Computed values

formula & symmetry & method & remark & result \\
\hline
V-Zn-In compound V$_{2}$Zn$_{5}$In & C222 & DFT (r2SCAN) & without LO-TO splitting & highest phonon wavenumber at q = 0 (without LO–TO splitting) 243 1/cm \\
hafnium tungsten nitride HfWN$_{2}$ & P$\bar{6}$m2 & PET-MAD-S 1.6 (machine-learned potential) & - & V/N 13 Å^3/atom \\